DFT results

[r²SCAN+rVV10] platinum telluride PtTe2 [R-3m]: reflectance (λ = 450 nm) = 51 %, reflectance (λ = 550 nm) = 53 %, reflectance (λ = 633 nm) = 48 %, reflectance (λ = 650 nm) = 47 %
[r²SCAN] cobalt iridium silicide Co2IrSi [F-43m]: reflectance (λ = 450 nm) = 56 %, reflectance (λ = 550 nm) = 51 %, reflectance (λ = 633 nm) = 45 %, reflectance (λ = 650 nm) = 44 %
[r²SCAN] hafnium zirconium tin antimonide HfZr2Sn4Sb2 [C2]: reflectance (λ = 450 nm) = 58 %, reflectance (λ = 550 nm) = 60 %, reflectance (λ = 633 nm) = 59 %, reflectance (λ = 650 nm) = 59 %
[r²SCAN] intermetallic RuIr6Zn [P4/mmm]: reflectance (λ = 450 nm) = 73 %, reflectance (λ = 550 nm) = 76 %, reflectance (λ = 633 nm) = 76 %, reflectance (λ = 650 nm) = 76 %